Calculated properties

TlIn (space group R-3m, No. 166), (11-20) face, 5.2 Å film | GGA-PBE | mean NN distance 3.400 Å | geometric slab thickness excluding atomic radii 3.665 Å | minimum distance between any two atoms 3.335 Å
FeGa2S4, 2D form | GGA-PBEsol | electron work function 4.25 eV
L12 Pd3Fe (space group Pm-3m) | GGA-PBE | lattice parameter along the a axis 3.888 Å | density 10.60 g cm⁻³ | mean NN distance 2.749 Å | minimum distance between any two atoms 2.749 Å [experiment: a = 3.853 Å (AuCu3 type, partially ordered, 9% Pd on Fe sites, X-ray powder diffraction)]
Rh, (111) face, 6.5 Å film | GGA-PBEsol | Fermi-level density of states 1.488 states/eV per atom
Ta (space group Im-3m), (110) surface, 4.6 Å film | GGA-PBE (remark: doubtful: it includes the strain energy of another functional's geometry) | surface energy 2.39 J/m² [experiment: Ta (Im-3m): mean surface energy 2.5 J/m² (solid at melting point)]
tetra-auricupride (AuCu), neutral gold on the copper site, 32-atom cell | GGA-PBE | electronic DOS in a window of about ±0.4 eV centered on the Fermi energy 0.299 states/eV per atom
TiMo2VTe8 (space group Pm, No. 6), 2D form, 2 layers | DFT-LDA | energy of cleavage 0.38 J/m²
NiCu2Al3 (space group P2/m, No. 10), neutral copper on the nickel site, 24-atom cell | GGA-PBE | electronic DOS in a window of about ±0.4 eV centered on the Fermi energy 0.231 states/eV per atom
Co2Ag (space group I4/mmm, No. 139), (110) face, 5.7 Å film | GGA-PBEsol | electron work function 4.69 eV
HfNbSnS6 (space group P3m1, No. 156), neutral sulfur vacancy (site 1 of 6), 36-atom cell | PBE+D3(BJ) | electronic DOS in a window of about ±0.4 eV centered on the Fermi energy 0.265 states/eV per atom
cristobalite-type BAsO4 (space group I-4, No. 82), (100) face, 4.6 Å film | PBE0@PBE | EA 2.66 eV
Sb4SSeTe4 (space group C2/m, No. 12), 2D form, 2 layers | r2SCAN+D3(BJ) | EA 4.23 eV